When the hexagonal IrV$_3$Zr$_2$ (10-10) surface (P6$_3$/mmc, #194) (13.3 Å film) is calculated with r2SCAN, the γ$_{surf}$ is 2.47 J/m².
When Se$_{\mathrm{Te}}$ in monoclinic K$_2$TeS$_3$ (P2$_1$/c, #14) (1 in 4) is calculated with r2SCAN, the substitution energy E$_{sub}$ is 0.66 eV.